Within DFT-PBEsol, the band of the O-H stretch of OH bonded to Hf (one mode per cell) at the reacting site after the step Hf-O-H* + ZrCl4 → Hf-O-ZrCl3* + HCl (earlier: HfCl4 binds at O-H and loses Cl as HCl, then H2O replaces the grafted group's Cl with OH, releasing HCl (three times)) on α-cristobalite SiO<sub>2</sub>(101) slab bearing 4.9 single silanols (≡Si-OH) per square nanometer of surface (cell covering 1.6 square nanometres) (remark: not checked against measurements; the product may have lower forms; rough, from few k-points) is found to have a total in-plane IR intensity per cell (both components added) of 160 km/mol.